DFT results

Within r2SCAN+rVV10, BaSnAs2 (space group I-42d) is found to have an in-plane electron effective mass m*ab of 0.38 m_e and an electron m* (∥ c) of 0.69 m_e.

Cs2CePd3S6 (space group Fmmm) was studied in r2SCAN+rVV10, where its shortest Pd–S distance equals 2.34 Å, its shortest Ce–S distance equals 2.75 Å and its shortest Cs–S distance equals 3.39 Å.

The 121Sb Mössbauer spectrum of HgSb2F12 (space group P-1) was studied in r2SCAN+rVV10, where its Sb Mössbauer isomer shift with respect to InSb equals 9.74 mm/s, its eQV_zz(Sb) equals -1.79 mm/s, its principal EFG component Vzz at the Sb site equals 4.08 ×10²¹ V/m² and its Sb-site field-gradient asymmetry parameter equals 0.23.

Within r2SCAN+rVV10, NaYTeS (space group R3m) is found to have a 4d orbital population per Y atom (occupied states) of 1.8, a 5s orbital population per Te atom (occupied states) of 1.7, a DOS-weighted average of E − E_VBM over occupied Te 5s states of -10.28 eV, a 5p orbital population per Te atom (occupied states) of 4.8, a DOS-weighted average of E − E_VBM over occupied Te 5p states of -1.78 eV and a 3p orbital population per S atom (occupied states) of 4.9.

Pd2Pt2Au3 (space group C2/m) was studied in r2SCAN, where its unscreened Drude plasma frequency ħω_p equals 4.88 eV, its minimum unscreened ħω_p over polarizations equals 4.06 eV, its −ε′/ε″ (633 nm) equals 0.73, its total solar absorptance of an opaque surface equals 29 %, its luminous transmittance T_lum for a 10 nm thin film equals 24 % and its width of the photon-energy range with hyperbolic dispersion equals 0.00 eV.

Within r2SCAN+rVV10, BaAg2InTe4 (space group I-42m) is found to have a mean atomic volume of 32 Å^3/atom.

Within r2SCAN+rVV10, C6H4N2S3 (space group Cc) is found to have a modulus of elasticity in shear of 7.1 GPa, an E-modulus of 17.9 GPa, a ν of 0.26, a mass density of 1.76 g/cc, a bulk modulus B of 12.4 GPa and a universal anisotropy index A^U of 3.1.

Dy2Co3Ge5 (space group C2/c) was studied in r2SCAN, where its net magnetic moment excluding 4f moments equals 1.01 μB per formula unit, its magnetization excluding 4f moments equals 0.074 T and its spin polarization P at EF (%, excl. 4f moments) equals -6.

Within r2SCAN, Fe3Si (space group Immm) is found to have a ρ × λ (worst axis) of 11.0 ×10⁻¹⁶ Ω m² and a degree of transport spin polarisation of 58 %.

CaYCu2Si2 (space group P-3m1) was studied in r2SCAN, where its mean atoms-in-molecules (AIM) charge on Ca equals 1.42 e, its mean atoms-in-molecules (AIM) charge on Y equals 1.77 e, its mean atoms-in-molecules (AIM) charge on Cu equals -0.65 e and its mean atoms-in-molecules (AIM) charge on Si equals -0.95 e.

Sc2WNi9 (space group P4/mmm) was studied in r2SCAN, where its D(EF) with spin-orbit interaction equals 0.34 per eV per atom and its spin-orbit-corrected cohesive energy E_coh equals 4.99 eV/atom.

Within r2SCAN+rVV10, Ba6P2N (space group P21/c) is found to have an electron mass parallel to the b-axis of 0.99 m_e, an effective mass of electrons at an angle of 10° to the normal of the ab plane of 1.1 m_e and an electron effective mass at 10° from the a axis of 2.4 m_e.

NaBaIrF6 (space group P312) was studied in r2SCAN shifted to the HSE06 gap + spin-orbit coupling, where its direct absorption edge (α = 1 μm⁻¹) equals 5.20 eV, its theoretical offset of the absorption onset above the band gap equals 0.83 eV, its direct absorption edge (α = 10 μm⁻¹) equals 8.93 eV, its α at 589 nm (direct transitions only) equals 0.00 per μm and its ideal PCE at 0.5 μm absorber thickness (direct transitions only) equals 0.0 %.

Within r2SCAN, Y3Ni6Ge2 (space group Im-3m) is found to have a modulus of elasticity in shear of 68.4 GPa, an E-modulus of 173 GPa, a ν of 0.26, a mass density of 7.42 g/cc, a bulk modulus B of 122 GPa and a universal anisotropy index A^U of 0.27.

Within r2SCAN, CaPtCd (space group Pnma) (remark: metallic, and in good metals electrons carry most of the heat) is found to have a Pugh ratio (K/G) of 2.92, a P-wave velocity VP of 3.59 km/s, a transverse elastic wave velocity vt of 1.74 km/s, a mean sound speed of 1.96 km/s, a Debye characteristic temperature of 208 K and a theoretical minimum κL of 0.50 W/(m·K).

Within r2SCAN, Ti5Au (space group Cmmm) is found to have a Ti–Ti nearest-neighbor distance of 2.76 Å and a shortest Ti–Au distance of 2.88 Å.